DFT results

[GGA-PBEsol] Cs2K2Mg4Sb3As (I4mm): computed bandgap energy = 1.02 eV
[GGA-PBEsol] CdMg3O4 (Cmmm), under 15 GPa: volume = 9.6 A^3/atom
[MN12-SX] HgRhZr2 (P4/mmm): density of states N(E) averaged over approximately EF ± 0.2 eV = 0.823 states/eV per atom
[r2SCAN meta-GGA] AgAsO2 (P21/m) (remark: doubtful: it relaxed to a cell whose proportions differ from the given one's by over 8%): volume = 14.8 A^3/atom
[r2SCAN meta-GGA] GaIr2Ta (I4/mmm): density ρ = 17.60 g/cm3, average nearest-neighbour interatomic distance = 2.734 angstrom, lattice parameter a = 4.021 angstrom, c-axis length = 7.413 angstrom, average Ta-site bond length (12 nearest neighbors) = 2.771 angstrom
[r2SCAN+D3(BJ)] antimonselite (Sb2Se3), biaxial ε∥ = -1%, (010) plane: mean in-plane normal stress in the tension-positive convention = -0.466 GPa
[r2SCAN meta-GGA] Al4PAs3 (R3m): hole conductivity effective mass (directional harmonic mean) = 0.304 mₑ
[r2SCAN meta-GGA] Mg2Cd5STe6 (R3m): computed bandgap energy = 0.91 eV
[r2SCAN meta-GGA] Ag2ScGaSSe3 (P1) (remark: doubtful): hole conductivity effective mass (directional harmonic mean) = 1.078 mₑ
[r2SCAN+rVV10] Al2In3P4Sb (R3m): electron band mass = 0.12 mₑ
[HSE06 hybrid DFT] Zr3N4 (R-3m), biaxial ε∥ = -1.6%, (0001) plane: computed bandgap energy = 1.77 eV [measured: unstrained Zr3N4 (cubic (c-Zr3N4), I-43d): band gap 1.6 eV]
[PET-MAD-S 1.6 (machine-learned potential)] Ba2Y2Ag2S4TeSe (Amm2): volume = 27.1 A^3/atom